Calculated properties

## CsLiPbF6 (P312)
PBEsol results
calculated minimum direct energy gap: 3.758 eV

## Ti8Fe2ZnCd (I4/mmm), +0.75% uniaxial deformation along [001]
r2SCAN+rVV10 results
average volume per atom: 15.5 Å3/atom

## AlGa3P4 (P3m1), +3.6% [0001]/[1-100] shear strain
mBJ results
calculated band gap: 2.20 eV

## CoAuNi (I4mm)
PET-OMat-S (machine-learned potential) results
lowest optical phonon frequency at Γ (imaginary shown as negative): 104.8 cm-1

## CaMgAgLa (Imm2)
HSE06 results
density of states within about 0.4 eV of the Fermi energy: 0.677 states/eV per atom
highest Gamma-point phonon wavenumber of the calculated cell: 205.3 cm-1
E_mix (ref. CaMg2La and CaAg2La, both Fm-3m): 39.24 meV per atom

## P8SeS3 (P1)
HSE06+D3(BJ) results
calculated band gap: 0.72 eV

## Au4Ag3 (I4/mmm)
PBEsol results
bulk modulus B: 150 GPa

## V2WMo (Fm-3m), at 3 GPa
r²SCAN results
density of states within about 0.2 eV of the Fermi energy: 0.748 states/eV per atom
Fermi-surface average of vF: 6.059 10⁵ m/s